1. Ru(0001)/bcc Ta(110) CSL heterointerface containing Cu, one solute atom per 0.76 nm², matched at 6:5 surface cells, rotated by 19.5°, Ta strained by 0.2% and -1.8%: r2SCAN (remark: this method missed its lab check; an idealized interface, with no sites tried inside the Ta; the conductor would break within itself first) Rice-Wang change in the work of separation per solute atom (negative if embrittling) (solute on the Ru fracture surface) -0.42 eV, change in the work of separation per area (solute on the Ru fracture surface) -0.09 J/m²